ZrSi2 (Cmcm, #63), Zr lattice sites left vacant at random, 9% of Zr sites, equivalent to 2.9 per 100 total lattice sites by GGA-PBEsol -> volumetric mass density 4.81 g/cc, relative volume difference from the pristine crystal with the same number of sites (uncertain by 0.5 percentage points or more) -1.7 %
S adatom defect in free-standing monolayer h-BN by HSE (remark: the conduction band edge is a weakly bound state; such values missed their lab check) -> (0/+1) level's depth below the conduction band minimum 5.86 eV, (-1/0) level's depth below the conduction band minimum 2.00 eV
elementary step SiF3CH3* + * → SiF2CH3* + F* on CoSi2(111) with Si termination by rev-vdW-DF2 (remark: not checked against measurements) -> reaction energy relative to isolated adsorbed species, without coadsorbate interactions -0.15 eV
clean GaN(0001)-2×2 with Ga adatoms, neutral Ge atom on Ga's site, 1.05 nm² cell by r²SCAN+rVV10 (remark: the polar slab has an unscreened field) -> mean length of the Ge atom's bonds to the host (in an adatom's place) 2.52 Å, mean length of the Ge atom's bonds to the host (in the top atomic layer (a site that bears an adatom)) 2.15 Å, mean length of the Ge atom's bonds to the host (in the top atomic layer (a threefold site)) 1.94 Å, mean Ge–host bond length with Ge two atomic layers below the topmost layer 1.88 Å, mean length of the Ge atom's bonds to the host (in the fifth atomic layer) 1.88 Å